Simulation summary

1. RhAu3Zn6 (P21/m): r²SCAN average volume of rhodium atoms by Bader partitioning 17.6 Å^3, average volume of gold atoms by Bader partitioning 20.1 Å^3, average volume of zinc atoms by Bader partitioning 12.0 Å^3
2. ScMgSi (I4/mmm): r²SCAN ρλ along the worst axis 64.0 ×10⁻¹⁶ Ω m²